NaAuGe (Imm2) / the bands' velocities (r²SCAN, with PBEsol's spin-orbit correction) / ħω_p (r²SCAN) 4.62 eV
BaHfSi3O9 (P-6c2), temperature: 300 / HSE06 / κ_L,c (300 K, BTE, HSE06) 3.52 W m-1 K-1
beryllium zinc tin arsenide (BeZnSn2As4) (I-4, no. 82) / r²SCAN+rVV10 / magnetic moment 0.00 μB/atom
zirconium selenide (Zr2Se) (P63/mmc, no. 194), (10-10) slab / r²SCAN / E_vac − E_F 4.07 eV
rhodium zirconium silicide (Rh2ZrSi) (Pnma, no. 62), (021) slab / r²SCAN / surface energy per unit area 2.19 J m-2
In11S16 (P-4m2) / r²SCAN+rVV10 / current spin polarisation (positive for majority spin) 0.00 % / Fermi velocity (RMS average) 5.15 10⁵ m/s / ħω_p (minimum over directions) 1.85 eV / resistivity–mean free path product 64.3 10⁻¹⁶ Ω m² / minimum ρλ over the transport axes 60.9 10⁻¹⁶ Ω m² / ρλ along the worst axis 72.4 10⁻¹⁶ Ω m²
intermetallic RuBe4 (121) (I4/m, no. 87) / r²SCAN / surface energy per unit area 2.19 J m-2
Ag2CdGeTe2Se2 (C2, no. 5) / r²SCAN+rVV10 / D_calc 5.92 g/cc / formation energy ΔE_cp relative to the most competing phases 34 meV atom⁻¹ / cohesive energy E_c 3.01 eV/atom
SrTa2N4 (Cmcm), (111) surface / r²SCAN / surface energy per unit area 1.16 J m-2
strontium silicide (SrSi2) (P-3m1, no. 164) / r²SCAN / current spin polarisation (positive for majority spin) 0.00 % / ħω_p (minimum over directions) 2.46 eV / intraband plasma frequency maximised over crystal directions 3.22 eV / resistivity–mean free path product 38.8 10⁻¹⁶ Ω m² / minimum ρλ over the transport axes 33.7 10⁻¹⁶ Ω m² / ρλ along the worst axis 55.9 10⁻¹⁶ Ω m²
intermetallic Ta3NbW (I4mm, no. 107) / r²SCAN / E_f -0.04 eV/atom
silver cadmium aluminum telluride (AgCdAlTe3) (Cm, no. 8), (010) slab / r²SCAN / surface energy per unit area 0.26 J m-2
CuAl3As2Se2 (P-4m2) / HSE06 / calculated E_g^dir 2.03 eV
tantalum niobium oxide (TaNb2O6) (P42/mnm, no. 136) / HSE06 / max. atomic moment 0.19 μ_B / magnetic polarization J 0.11 T
cobalt gallium germanide (Co2GaGe) (Fm-3m, no. 225) / r²SCAN / D_calc 9.17 g/cc / formation energy ΔE_cp relative to the most competing phases 87 meV atom⁻¹ / cohesive energy E_c 4.10 eV/atom / Fermi-level density of states 0.31 per eV per atom
LiCaP (Pnma), (210) surface / r²SCAN / surface energy per unit area 0.85 J m-2
indium bismuth arsenide (In4Bi3As) (Pm-3m, no. 221) / r²SCAN+rVV10 / cell volume per atom 28.4 Å³ per atom
intermetallic NaIn2Sn3 (P-3m1, no. 164) / r²SCAN+rVV10 / shear modulus 7 GPa / Young's modulus 21 GPa
olivine-type BeAl2O4 / r²SCAN / r2SCAN Boltzmann-transport lattice thermal conductivity κ_l along the best-conducting direction at 300 K 34.40 W m-1 K-1 / r2SCAN gain in phonon thermal conductivity at 300 K with all elements monoisotopic 0.55 %
samarium nickel germanide (SmNi2Ge2) (I4/mmm, no. 139), (105) slab, no spin / r²SCAN / surface energy per unit area 1.35 J m-2
wurtsalt ZnZrN2 (P3m1, no. 156) / HSE06 / phonon thermal conductivity in the direction of highest conductivity at 300 K from HSE06 Boltzmann transport calculations 9.42 W m-1 K-1
scandium hafnium oxide (Sc4Hf3O12) (P-1, no. 2) / r²SCAN / E_f -3.82 eV/atom
Sc3SbTe3 (Pm-3m, no. 221) / r²SCAN+rVV10 / E_f -1.25 eV/atom
cadmium gallium oxide (CdGa4O7) (C2/c, no. 15) / HSE06 / cell volume per atom 13.3 Å³ per atom